formula, system, functional, remark, log₁₀ of the equilibrium monomer fraction on a formula-unit basis at 100 °C, log₁₀ of the equilibrium monomer fraction on a formula-unit basis at 200 °C, log₁₀ of the equilibrium monomer fraction on a formula-unit basis at 300 °C, log₁₀ of the equilibrium monomer fraction on a formula-unit basis at 400 °C
gaseous IrCl3, 10 Pa in N2 diluent (100 Pa), r²SCAN-D4//PBE0-D3(BJ), not checked against measurements; an entropy counts only the lowest spin's states; a ground state's spin is unsure, -9.1, -5.6, -3.3, -1.8